Calculated properties

- loss of CO from gas-phase PtCl(CO)⁺ to form PtCl⁺: ωB97M-V//ωB97X-D3(BJ) (remark: not checked against measurements) dissociation energy at 0 K 2.11 eV
- gas-phase dissociation Sn(iPr)(NMe2)⁻ → Sn(iPr) + NMe2⁻: ωB97M-V//ωB97X-D3(BJ) (remark: not checked against measurements) dissociation energy at 0 K 2.79 eV
- the gas-phase dissociation W(OMe)3⁻ → W(OMe)2 + OCH3⁻: ωB97M-V//ωB97X-D3(BJ) (remark: not checked against measurements; a ground state's spin is unsure) dissociation energy at 0 K 2.24 eV
- gas-phase dissociation ZrF4(PMe3)⁻ → ZrF4⁻ + PMe3: ωB97M-V//ωB97X-D3(BJ) (remark: not checked against measurements; the ion is at best metastable; a dipole-bound anion wouldn't show in this basis) dissociation energy at 0 K 0.27 eV